We ran DFT-r2SCAN on the H–B complex (H$_{i}$–B$_{Al}$) in 2H-AlN (charge -1, Cs symmetry, atom: the defect's H, with 1 B and 2 Al as neighbours) and found that its single-atom (Einstein) wavenumber (stiffest axis, with all other atoms held) is 2364 cm-1, its single-atom (Einstein) wavenumber (middle axis, with all other atoms held) is 1653 cm-1 and its single-atom (Einstein) wavenumber (softest axis, with all other atoms held) is 1444 cm-1.